Computed values

[PBEsol] PuSn2 (space group P6/mmm): ρ = 10.75 g/cm^3, average nearest-neighbor distance = 3.059 Å, lattice parameter a = 5.234 Å, lattice parameter c = 3.134 Å, mean interatomic distance between tin and its 3 nearest neighbouring atoms = 3.022 Å
[SCAN+rVV10] Zn2Sn2PBi2Sb (space group P1): density of states N(E) averaged over approximately E_F ± 0.4 eV = 0.090 states/eV per atom
[MACE-MPA-0 (machine-learned potential)] TaNbCr3Co (space group P2/m), 1/1 superlattice: volume = 13.6 Å³ per atom
[r2SCAN] CsGdSe2 (space group R-3m): calculated band gap E_g = 1.89 eV
[HSE06] Sc4AuCuAgCd (space group R-3m), 2/2 superlattice: formation energy per atom = -0.44 eV/atom
[r2SCAN] Sc2HfTiRu2Co2 (space group P4mm), 1/1 superlattice: density of states N(E) averaged over approximately E_F ± 0.4 eV = 0.371 states/eV per atom, spin polarization near E_F = 29.06 %, maximum site-projected spin moment = 1.240 Bohr magnetons
[WC] TaTiW2 (space group P4/mmm), 1 + 1 superlattice: density of states N(E) averaged over approximately E_F ± 0.4 eV = 1.149 states/eV per atom
[PET-OMat-S (machine-learned potential)] U2CuNiP4 (space group P21/m), 2/2 superlattice: formation energy per atom = -0.73 eV/atom
[SCAN] ZrTiTe2 (space group P-6m2), 1 + 1 superlattice: volume = 22.4 Å³ per atom
[r2SCAN] MnFeCo2Ge2 (space group P21/c), 2 + 2 superlattice: mean interatomic distance between manganese and its 13 nearest neighbouring atoms = 2.744 Å, mean interatomic distance between iron and its 13 nearest neighbouring atoms = 2.727 Å
[r2SCAN] In4HgSeTe2 (space group P2/m): mean interatomic distance between tellurium and its 6 nearest neighbouring atoms = 3.133 Å
[GLLB-SC] BaGaSb (space group P3m1): m_e* = 0.25 m₀
[PET-OMAD-S (machine-learned potential)] Ca2Pb2AsP (space group P4mm): C44 = 15.63 GPa, highest Gamma-point phonon wavenumber of the calculated cell = 300.0 cm-1, Poisson's ratio ν_H in the Hill approximation = 0.290, isotropic aggregate V_P = 3.305 km/s, transverse sound velocity v_t of the polycrystalline aggregate = 1.798 km/s, Debye characteristic temperature from elastic data = 197.8 K
[MACE-MPA-0 (machine-learned potential)] Mn2Pd4SiGe (space group C2/m), 2/2 superlattice: volume = 15.0 Å³ per atom
[HSE06] BaAgS2 (space group Cmcm): density of states N(E) averaged over approximately E_F ± 0.4 eV = 0.271 states/eV per atom
[PBEsol+DMFT] GaVO4 (space group P2/c): max. long-lived d moment (PM state) = 0.000 Bohr magnetons, largest instantaneous d-shell magnetic moment = 1.446 Bohr magnetons